Task: estimate the optB88-vdW result for Hf$_4$ZrC$_4$O (space group R3m) (+1.6% uniaxial strain along [1-100]).
Answer: near-Fermi-level density of states (DOS, window half-width ≈ 0.2 eV) 0.276 states/eV per atom

Q: What does LAK give for HfZrNbN$_3$ (space group Imm2) (-1% uniaxial strain along [100])?
A: The near-Fermi-level density of states (DOS, window half-width ≈ 0.2 eV) is 0.305 states/eV per atom.

Task: estimate the HSEsol result for BaSrHf2O6 (space group Amm2).
Answer: theoretical E$_g$ (direct) 5.406 eV

Task: estimate the PBE+D3(BJ) result for ordered In$_{0.75}$Al$_{0.25}$As (space group R3m) (-0.8% biaxial strain in the (0001) plane).
Answer: E(ε) − E(0) 1.275 meV atom⁻¹ and average in-plane normal stress (+ tensile, − compressive) -0.964 GPa

Task: estimate the MACE-MPA-0 (machine-learned potential) result for La$_3$ScO$_6$ (space group P3m1).
Answer: average volume per atom 15 Å³/atom

Task: estimate the PET-OMAD-S (machine-learned potential) result for GaB2N3 (space group Imm2) (+0.8% biaxial strain in the (001) plane).
Answer: E(ε) − E(0) 1.667 meV atom⁻¹ and average in-plane normal stress (+ tensile, − compressive) 4.403 GPa

Task: estimate the PBEsol result for a two-dimensional structure of SnSe$_2$.
Answer: electron affinity (EA) 5.2 eV

Task: estimate the r2SCAN result for InAlSe$_3$ (space group Cm).
Answer: formation enthalpy -0.8 eV atom⁻¹